DFT results

We ran r2SCAN+rVV10 on SiH4 adsorbed on bare bixbyite Y2O3(111) (coverage 0.52 per nm², intact) and found that its shortest H-Y bond length between adsorbate and surface is 2.30 Å, its shortest Si-O bond length between adsorbate and surface is 1.80 Å and its maximum change in Si–H bond length upon adsorption is 0.102 Å.